Task: estimate the DFT-HSE06 result for C22H17P in P21, #4.
Answer: calculated lowest direct bandgap 2.61 eV and calculated band gap including spin-orbit coupling 2.55 eV

Task: estimate the DFT-HSE06 result for Na3BiO3 in I-43m.
Answer: calculated lowest direct bandgap 4.18 eV, calculated band gap including spin-orbit coupling 3.95 eV and calculated Eg^dir (with SOC) 4.00 eV

Task: estimate the DFT-r2SCAN result for VAlSr2O6 in Fm-3m, #225.
Answer: calculated lowest direct bandgap 1.62 eV

Task: estimate the DFT-r2SCAN result for RhPaSbH in P3m1, #156.
Answer: calculated lowest direct bandgap 0.47 eV and calculated band gap including spin-orbit coupling 0.13 eV

Task: estimate the DFT-HSE06 result for PdCoZnO4 in Imma, #74.
Answer: calculated lowest direct bandgap 1.14 eV

Q: What does DFT-HSE06 give for CoCa2SbO6 in P21/m, #11?
A: The calculated lowest direct bandgap is 3.09 eV and the calculated band gap including spin-orbit coupling is 3.08 eV.

Task: estimate the DFT-HSE06 result for AlNiNa2F7 weberite.
Answer: calculated lowest direct bandgap 6.57 eV

Task: estimate the DFT-HSE06 result for HfAc3Rb3O8 in R-3m, #166.
Answer: calculated lowest direct bandgap 3.84 eV, calculated band gap including spin-orbit coupling 3.56 eV and calculated Eg^dir (with SOC) 3.56 eV